Calculated properties

| Crystal | Space group | Case | Theory | Result |
|---|---|---|---|---|
| tetragonal NbNi2In | #123 | (110)-oriented surface, 8.9 Å thin film | GGA-PBEsol | ⟨dNN⟩ 2.512 angstrom; film thickness (nucleus to nucleus) 7.106 angstrom; shortest interatomic distance d_min 2.396 angstrom |
| tetragonal SrYCoO4 | #107 | (100)-oriented surface, 5.5 Å thin film | GGA-PBEsol | ⟨dNN⟩ 2.021 angstrom; film thickness (nucleus to nucleus) 4.018 angstrom; shortest interatomic distance d_min 1.851 angstrom |
| CuTe2Br | - | two-dimensional structure | GGA-PBE | ⟨dNN⟩ 2.520 angstrom; thickness between the outermost atoms 3.080 angstrom; lattice parameter b 8.275 angstrom; mean bond length at the Br site for 2-fold coordination 2.471 angstrom |
| GeSb2Te4 | R-3m | (10-11) surface, 11.0 Å film | GGA-PBEsol | ⟨dNN⟩ 2.847 angstrom; shortest interatomic distance d_min 2.724 angstrom |
| In3Al2As4Sb | R3m | (11-20) surface, 4.3 Å film | GGA-PBE | ⟨dNN⟩ 2.539 angstrom; film thickness (nucleus to nucleus) 3.278 angstrom; shortest interatomic distance d_min 2.426 angstrom |
| orthorhombic Sr2PdO3 | #71 | (010)-oriented surface, 6.0 Å thin film | r²SCAN | ⟨dNN⟩ 2.186 angstrom; film thickness (nucleus to nucleus) 4.122 angstrom; shortest interatomic distance d_min 2.028 angstrom |
| AlBAsSb | R3m | (11-20) surface, 3.9 Å film | GGA-PBE | ⟨dNN⟩ 2.173 angstrom; film thickness (nucleus to nucleus) 2.592 angstrom; shortest interatomic distance d_min 2.034 angstrom |
| tetragonal InLiO | #123 | (110)-oriented surface, 8.6 Å thin film | GGA-PBE | ⟨dNN⟩ 2.115 angstrom; film thickness (nucleus to nucleus) 7.029 angstrom; shortest interatomic distance d_min 1.974 angstrom |
| Li3AlGa2S6 | C2 | sheet, 1 layer | PBE+D3(BJ) | ⟨dNN⟩ 2.328 angstrom; thickness between the outermost atoms 2.674 angstrom; unit cell dimension a 5.458 angstrom; lattice parameter b 16.37 angstrom |
| monoclinic YGaO3 | #12 | (001)-oriented surface, 12.0 Å thin film | GGA-PBEsol | ⟨dNN⟩ 1.912 angstrom; film thickness (nucleus to nucleus) 10.79 angstrom; shortest interatomic distance d_min 1.799 angstrom |
| tetragonal GaAl2As3 | #119 | (100)-oriented surface, 10.0 Å thin film | GGA-PBEsol | ⟨dNN⟩ 2.447 angstrom; film thickness (nucleus to nucleus) 8.527 angstrom; shortest interatomic distance d_min 2.424 angstrom |
| Si3H | - | sheet, with Cl for the outermost H | GGA-PBEsol | ⟨dNN⟩ 2.210 angstrom; thickness between the outermost atoms 11.18 angstrom; minimum distance d_min from a substitution site to any atom in the rest of the slab 2.070 angstrom |